When Tc on Si's site in α-quartz SiO2 in P3221 (in its lowest form at each charge) is calculated with r2SCAN meta-GGA (remark: not checked against measurements), the relaxation volume of the defect with charge -1, electron chemical potential at the VBM is 30.3 Å³ and the relaxation volume ΔV_rel of the -1 charge state, Fermi energy at the conduction band edge is 15.4 Å³. When a W(Hf) center in orthorhombic HfO2 (hafnium(IV) oxide) in Pca2_1 (in its lowest form at each charge) is calculated with r2SCAN meta-GGA (remark: not checked against measurements), the relaxation volume ΔV_rel of the 0 charge state is -2.2 Å³. When As on Si's site next to a vacancy of Si in diamond cubic Si in Fd-3m (in the lowest form on its migration path) is calculated with r2SCAN meta-GGA (remark: a rival form or path lies close; this method missed its lab check), the relaxation volume ΔV_rel of the 0 charge state is -13.6 Å³. When V(N)–V(B) in cubic BN (boron nitride) in F-43m (in its lowest form at each charge) is calculated with DD-r2SCAN (remark: not checked against measurements), the relaxation volume of the defect with charge -2, electron chemical potential at the VBM is -0.1 Å³, the relaxation volume ΔV_rel of the -2 charge state, Fermi energy at the conduction band edge is -1.4 Å³, the dΔE_f/dε for (001) in-plane biaxial strain (positive in tension), q = -2, εF = 0 at the VBM is 6 meV/%, the dE_f/dε for uniaxial stress ∥ [110] (ε > 0 in tension, q = -2, EF = E_VBM, min. over orientations) is -1 meV/% and the maximum strain derivative of the defect formation energy over orientations, uniaxial tension along [110], charge state -2, Fermi level at the VBM is 6 meV/%. We ran r2SCAN meta-GGA on H(i)–H(i) in zircon-type hafnium(IV) silicate (in its lowest form at each charge) (remark: the pair may not be bound; not checked against measurements) and found that its relaxation volume of the defect with charge +2, electron chemical potential at the VBM is 4.2 Å³, its relaxation volume ΔV_rel of the +2 charge state, Fermi energy at the conduction band edge is 12.2 Å³, its dΔE_f/dε for (001) in-plane biaxial strain (positive in tension), q = +2, εF = 0 at the VBM is -83 meV/%, its dE_f/dε for uniaxial stress ∥ [100] (ε > 0 in tension, q = +2, EF = E_VBM, min. over orientations) is -105 meV/% and its maximum strain derivative of the defect formation energy over orientations, uniaxial tension along [100], charge state +2, Fermi level at the VBM is 27 meV/%. When Zn(Ga)–Li(Zn) in monoclinic InGaZnO4 (indium gallium zinc oxide) in P2/m (with its cations ordered, in its lowest form at each charge) is calculated with DD-r2SCAN (remark: not checked against measurements), the relaxation volume of the defect with charge +1, electron chemical potential at the VBM is 6.7 Å³ and the relaxation volume ΔV_rel of the +1 charge state, Fermi energy at the conduction band edge is 10.4 Å³. When an As(Al) center in sapphire (aluminum(III) oxide) (in its lowest form at each charge) is calculated with r2SCAN meta-GGA (remark: not checked against measurements), the relaxation volume of the defect with charge -1, electron chemical potential at the VBM is 12.9 Å³ and the relaxation volume ΔV_rel of the -1 charge state, Fermi energy at the conduction band edge is 4.9 Å³. We ran r2SCAN meta-GGA on an In(Ni) center in orthorhombic NiSi (nickel monosilicide) in Pnma and found that its Ω_rel (supercell size: 192 sites) is 15.7 Å³, its nearest defect atom–Si distance is 2.52 Å and its Bader charge of the In defect atom is 0.38 e.